We ran TASK on a vacant O site near the amorphous SiO$_2$/monolayer MoS$_2$ interface (6.1 Å into the amorphous SiO2 from interface 1, at a site bonded to 2 Si) (remark: one site in one model; one charge is only metastable; the same calculation in HSE06 missed its lab check) and found that its energy separation from the monolayer MoS$_2$ VBM up to the (+1/0) transition level is -0.08 eV.
We ran HSE06 on r2SCAN geometries on the recoil ejection of HfCl from the surface of hydroxylated m-HfO$_2$(-111) (terminal OH: 2.3 nm⁻², bridging OH: 2.3 nm⁻²) with 3.1 nm⁻² Cl replacing OH (kick along the outward normal to the group HfCl as a whole with ligands that it shared with its neighbours, which has 6 Hf-O, 1 Hf-Cl and 1 Cl-Hf bonds to the surface and whose Hf lies 2.51 Å below the highest atom, 1.31 nm² cell at 0 K) (remark: not checked against measurements) and found that its E$_{removal}$ (neutral HfCl to infinite separation, unrelaxed) is 21.71 eV.